{"compound": "AuLaPtSn2", "space_group": "#11", "method": "r²SCAN", "absorption of a small sphere in water (400 to 700 nm) [μm²/μm³]": 17, "absorption of a small sphere in water (700 to 1350 nm) [μm²/μm³]": 7.7}
{"compound": "NiRhGa2", "space_group": "P4/mmm", "method": "r²SCAN", "absorption of a small sphere in water (400 to 700 nm) [μm²/μm³]": 19, "absorption of a small sphere in water (700 to 1350 nm) [μm²/μm³]": 6.9}
{"compound": "C2NSe3Zr6", "space_group": "#12", "method": "r²SCAN", "absorption of a small sphere in water (400 to 700 nm) [μm²/μm³]": 17, "absorption of a small sphere in water (700 to 1350 nm) [μm²/μm³]": 5.6}
{"compound": "BCaNNi", "space_group": "#129", "method": "r²SCAN", "absorption of a small sphere in water (400 to 700 nm) [μm²/μm³]": 22, "absorption of a small sphere in water (700 to 1350 nm) [μm²/μm³]": 5.7}
{"compound": "TaAg2Au8", "space_group": "Immm", "method": "r²SCAN", "absorption of a small sphere in water (400 to 700 nm) [μm²/μm³]": 14, "absorption of a small sphere in water (700 to 1350 nm) [μm²/μm³]": 3.8}
{"compound": "YZr2", "space_group": "Cmcm", "method": "r²SCAN", "absorption of a small sphere in water (400 to 700 nm) [μm²/μm³]": 14, "absorption of a small sphere in water (700 to 1350 nm) [μm²/μm³]": 4.3}
{"compound": "Au4InSr2Zn3", "space_group": "#115", "method": "r²SCAN", "absorption of a small sphere in water (400 to 700 nm) [μm²/μm³]": 21, "absorption of a small sphere in water (700 to 1350 nm) [μm²/μm³]": 3.6}
{"compound": "Sc3NbRu4", "space_group": "I4/mmm", "method": "r²SCAN", "absorption of a small sphere in water (400 to 700 nm) [μm²/μm³]": 10, "absorption of a small sphere in water (700 to 1350 nm) [μm²/μm³]": 6.2}
{"compound": "C6TaZr5", "space_group": "#12", "method": "r²SCAN", "absorption of a small sphere in water (400 to 700 nm) [μm²/μm³]": 13, "absorption of a small sphere in water (700 to 1350 nm) [μm²/μm³]": 7.7}
{"compound": "BCaFe", "space_group": "#129", "method": "r2SCAN+rVV10", "absorption of a small sphere in water (400 to 700 nm) [μm²/μm³]": 24, "absorption of a small sphere in water (700 to 1350 nm) [μm²/μm³]": 11}
{"compound": "Au2LaSn3", "space_group": "#12", "method": "r²SCAN", "absorption of a small sphere in water (400 to 700 nm) [μm²/μm³]": 14, "absorption of a small sphere in water (700 to 1350 nm) [μm²/μm³]": 3.8}
{"compound": "Bi4Ca2Ga", "space_group": "#139", "method": "r2SCAN+rVV10", "absorption of a small sphere in water (400 to 700 nm) [μm²/μm³]": 17, "absorption of a small sphere in water (700 to 1350 nm) [μm²/μm³]": 2.7}